Simulation summary

MACE-MPA-0 (machine-learned potential) predicts that the (010) surface of InGa2Al2P5 in Cm, monoclinic (slab thickness = 3.9 Å) has a surface energy per unit area of 0.64 J/m^2. PET-OMAD-S (machine-learned potential) gives the (100) surface of NbW4Mo in C2/m (3.9 Å film) a surface energy per unit area of 3.53 J/m^2. LDA gives the (010) surface of PdNiTe in Pnma, orthorhombic (slab thickness = 5.6 Å) (remark: doubtful: it includes the strain energy of another functional's geometry) a surface energy per unit area of 1.33 J/m^2. EAM (force field) predicts that the (001) surface of Ti6MoCo5 in Immm, orthorhombic (slab thickness = 6.3 Å) has a surface energy per unit area of 1.63 J/m^2.